At the HSE06 hybrid DFT level, Mg2ScSn (P4/mmm) (remark: doubtful: it includes the strain energy of another functional's geometry) shows an E_f of -0.41 eV atom⁻¹.
At the r²SCAN+D3(BJ) level, ZnSc2SnN4 (I-4) (remark: doubtful: it includes the strain energy of another functional's geometry) shows an E_f of -1.00 eV atom⁻¹.
At the DFT-LDA level, Lu3InGaN5 (Imm2) (remark: doubtful: it includes the strain energy of another functional's geometry) shows an E_f of -1.32 eV atom⁻¹.
At the r²SCAN+rVV10 level, Au2Ag5 (C2/m) shows an E_f of -0.06 eV atom⁻¹.